Computed values

[HSE06] tetragonal CuIn3Sb2Te2 (P-4m2, No. 115): calculated smallest direct gap = 0.541 eV
[HSE06] trigonal indium gallium nitride (InGa2N3) (P3m1, No. 156), biaxially strained by +1.2% in the (0001) plane: calculated smallest direct gap = 1.537 eV
[HSE06] hexagonal cesium scandium telluride (CsScTe2) (P63/mmc, No. 194): calculated smallest direct gap = 2.236 eV
[HSE06] rhombohedral sodium indium oxide (NaInO2) (R-3m, No. 166): calculated smallest direct gap = 3.682 eV; vs experimental value: band gap = 3.9 eV (powder)